First-principles data

When barium calcium zirconium oxide (BaCaZr<sub>2</sub>O<sub>6</sub>) (Pmm2) is calculated with PBE, the K<sub>0</sub> is 126 GPa.

When indium gallium aluminum phosphide (InGaAlP<sub>3</sub>) (P3m1) (on the lattice of InGaAlAs3) is calculated with PBEsol, the K<sub>0</sub> is 45 GPa.

We ran MACE-MPA-0 (machine-learned potential) on RhCuAl<sub>2</sub> intermetallic (Fm-3m) and found that its K<sub>0</sub> is 166 GPa.

We ran r2SCAN on GeO<sub>4</sub>Sn (Cmmm) and found that its K<sub>0</sub> is 230 GPa.

We ran PBEsol on LiSrN (P42/mmc) and found that its K<sub>0</sub> is 59 GPa.

We ran rev-vdW-DF2 on AlSb (F-43m) and found that its K<sub>0</sub> is 49 GPa. When AlSb (F-43m) is measured, the bulk modulus is 58 GPa (zincblende).

We ran PET-OMAD-S (machine-learned potential) on Cd2ZnSe3 (P3m1) and found that its K<sub>0</sub> is 54 GPa.

We ran MACE-MPA-0 (machine-learned potential) on zirconium platinum nickel silicide (ZrPtNiSi<sub>2</sub>) (I-4m2) and found that its K<sub>0</sub> is 178 GPa.